DFT results

antipolar orthorhombic (Pbca) ZrO2 with Ti on 12.5% of the cation sites, clamped to the polar phase's (111) plane at 0% biaxial strain, in its own lowest orientation, one quasi-random Zr28Ti4O64 cell / DFT-PBEsol (remark: not checked against measurements) / shortest pseudocubic lattice parameter: 4.986 Å / length of the middle pseudocubic axis: 5.040 Å / maximum pseudocubic lattice parameter: 5.225 Å
amorphous InGaZnO4, In atom (bonded to 6 O; to 5 O without the defect; 2.79 Å from the defect) at an O vacancy holding two H (charge 0; as one H on metal and a hydroxyl; the missing O was bonded to 3 In; nearest metals In at 2.0 Å, In at 2.2 Å, In at 2.3 Å, Zn at 3.0 Å and In at 3.2 Å) / LAK on r²SCAN geometries (remark: such values missed their lab check, which had only other elements; a learned potential made the glass; includes a lasting rearrangement of the glass; the sign means little, as η is near 1) / C_Q(¹¹⁵In): -189 MHz
clean anatase TiO2(101), F atom (bonded to Cl) of intact adsorbed ClF3, 0.86 nm⁻² coverage / r²SCAN ΔSCF on r²SCAN+rVV10 geometries (remark: its lab check passed, but had no case like this; at best metastable, as a reacted form is lower; less sure, as electrons probably drifted into a level that the hole pulls down) / F 1s core ionization energy (relative to the vacuum level of the surface with no adsorbate, calibrated using one experimental peak): 690.75 eV
monoclinic HfO2, point defect Rh(i), charge +2, spin 1/2, about Ci symmetry, nucleus: Hf with 7 O at 2.02 to 2.29 Å, 4.72 Å from the atom with the most spin, mean of 2 alike / PBEsol on HSE06 geometries / net spin within the atom's Voronoi cell: 0.008 electrons